Simulation summary

Si dangling bond with O_3 back-bonding and an added F, near the SiO2-on-Si(110) interface of model 2, 3.5 Å into the amorphous SiO2 from interface 1; HSE06 hybrid DFT (remark: one site in one model; the site was built around H, so may be tight; a lower structure may be missing; not checked against measurements); E_b(F) at constant q = 0 (vs. free F atom, E_b > 0 means bound) 6.61 eV; energy required to remove F as a free atom with E_F at the top of the Si valence band 5.90 eV; binding energy E_b with respect to a free F atom (E_F at Si mid-gap, E_b > 0 if bound) 6.46 eV; binding energy E_b with respect to a free F atom (E_F at the Si CBM, E_b > 0 if bound) 6.61 eV
•N≡Ga2Al dangling bond with an added F, near the interface of SiO2 on polar-face Al0.25Ga0.75N, 1.1 Å into the Al0.25Ga0.75N from interface 2, the N face, (000-1), of Al0.25Ga0.75N against SiO2; HISS (remark: one site in one model; the site was built around H, so may be tight; a lower structure may be missing; the passivant doesn't stay bonded at the defect; the defect moves or rebonds away from this site; not checked against measurements); E_b(F) at constant q = -1 (vs. free F atom, E_b > 0 means bound) 1.82 eV; energy gain on capture of a neutral F atom from vacuum (Fermi level at the Al0.25Ga0.75N conduction-band minimum, positive if exothermic) 3.63 eV
V_N+F near the h-BN/1L-MoS2 interface, 1.8 Å into the h-BN from interface 1; r2SCAN+rVV10 (remark: one site in one model; includes a wider rearrangement of the stack; not checked against measurements); E_b(F) at constant q = +1 (vs. free F atom, E_b > 0 means bound) 4.08 eV; E_bind (free F atom reference, >0 = bound), E_F = E_VBM of single-layer MoS2 5.53 eV; E_b (>0 bound, free F atom reference) at midgap E_F in ML MoS2 4.67 eV
C_Si–F complex near the interface between SiO2 and the polar faces of 4H-SiC, 5.8 Å into the 4H-SiC from interface 1, the Si face, (0001), of 4H-SiC against SiO2; r2SCAN meta-GGA (remark: one site in one model; includes a wider rearrangement of the stack; not checked against measurements); energy gained on binding a free F atom with the Fermi level at the top of the 4H-SiC valence band 2.10 eV